C4O2Se4 (P21/c)
functional: rVV10
calculated energy band gap: 2.18 eV

BaSr3Zr4O12 (P-42m), +1% biaxial strain in (001), no Poisson relaxation
functional: PBE0
calculated E_g (direct): 5.796 eV

RuCuAl4 (C2/m)
functional: MS-B86bl
calculated energy band gap: 0.00 eV

Cr6InSi (Pm-3), +1% biaxial strain in the (001) plane
functional: DFT-LDA
density of states N(E) averaged over approximately E_F ± 0.2 eV: 0.662 states/eV per atom

RbCuGeF6 (P312)
functional: HSE06 hybrid DFT
calculated E_g (direct): 3.107 eV

HfZr2TiS8 (C222)
functional: PBEsol+SOC
calculated energy band gap: 0.00 eV

MgVN2 (P63/mmc)
functional: OFR2
E_form: -1.19 eV/atom

Hf4Pt3Au (Pm)
functional: r2SCAN meta-GGA
density of states N(E) averaged over approximately E_F ± 0.2 eV: 0.450 states/eV per atom
Voigt–Reuss–Hill shear modulus: 58.66 GPa
aggregate Young's modulus Y (VRH): 158.9 GPa
Hill-averaged Poisson ratio: 0.354
polycrystalline longitudinal sound velocity: 3.983 km/s
polycrystalline transverse sound velocity: 1.893 km/s